Simulation summary

When Fr3Mg2H7 [I4/mmm, #139] is calculated with DFT-r2SCAN, the distance to the next valence band is 0.11 eV. We ran r2SCAN+rVV10 on In2UTe3 [C2/m, #12] and found that its net moment is 0.39 μB/atom. We ran r2SCAN+rVV10 on Y2Te5O13 [P-1] and found that its gap slope with pressure is -28.8 meV/GPa, its calculated gap slope with log volume is 1.30 eV, its calculated least direct gap slope with log volume is -0.05 eV and its hydrostatic bulk modulus is 45.3 GPa. When V2CrIr2CuAl2 [P-4m2] is calculated with DFT-r2SCAN, the volume is 13.3 Å³/atom.